Simulation summary

The reaction C2H3O2* + H2 → AcOH + H* at a full inhibitor layer of acetic acid (bound by AcOH + OH* → C2H3O2* + H2O; 3.4 per nm²) on amorphous WO3 with 4.1 OH per nm² (a model of tungsten's native oxide) (1.46 nm² cell) was studied in ωB97M-V//r2SCAN+rVV10 (remark: r2SCAN+rVV10 missed its lab check on layers' densities and losses; one patch of a glass that a learned potential made; other bonds change too; the reference surface relaxed to a lower form), where its overall reaction energy, separated reactants to separated products equals 0.71 eV.
The reaction Ru(chd)(CO)3 → Ru(chd)(CO)2* + CO* (Ru(chd)(CO)3 = tricarbonyl(1,3-cyclohexadiene)ruthenium) at a full inhibitor layer of pyridine (bound by pyridine → C5H4N* + ½ H2; 4.7 per nm²), less one molecule per cell, on clean Cu(111) surface (1.48 nm² supercell) was studied in rev-vdW-DF2//r2SCAN+rVV10 (remark: not checked against measurements; the inhibitors move aside, over an unknown barrier), where its ΔE_rxn (separated reactants → adsorbed products) equals 1.27 eV.